formula	symmetry	system	theory	result
GeSn5N8	Pm	biaxially strained by +2% in the (001) plane	DFT-PBE	E_strain 5.912 meV/atom; mean in-plane normal stress in the tension-positive convention 2.860 GPa
YScAlN3	Imm2	+3.6% (001) biaxial strain, out-of-plane dimension fixed	PET-MAD-S 1.6 (machine-learned potential)	E_strain 40.57 meV/atom; mean in-plane normal stress in the tension-positive convention 14.51 GPa
MgZn2Te3	P3m1	biaxially strained by -1.6% in the (11-20) plane	PET-OMat-S (machine-learned potential)	E_strain 3.438 meV/atom; mean in-plane normal stress in the tension-positive convention -1.111 GPa
SnGeSi	P-3m1	under uniaxial strain of -2.25% in the [11-20] direction	PET-OMAD-S (machine-learned potential)	E_strain 3.330 meV/atom; uniaxial stress σ (positive in tension) -1.884 GPa
rutile titanium dioxide	P4_2/mnm	biaxially strained by +1.5% in the (110) plane	DFT (LDA)	E_strain 8.464 meV/atom; mean in-plane normal stress in the tension-positive convention 9.069 GPa
cubic LaAlO3	Pm-3m	-4.5% uniaxial strain along [111]	DFT (LDA)	E_strain 29.63 meV/atom; uniaxial stress σ (positive in tension) -20.32 GPa
Sn4Se5S3	Cm	biaxially strained by -1% in the (010) plane	PET-MAD-S 1.6 (machine-learned potential)	E_strain 1.511 meV/atom; mean in-plane normal stress in the tension-positive convention -0.919 GPa
AgCu5Sn2	Pm	biaxially strained by +1% in the (001) plane	SevenNet-0 (machine-learned potential)	E_strain 0.935 meV/atom; mean in-plane normal stress in the tension-positive convention 0.989 GPa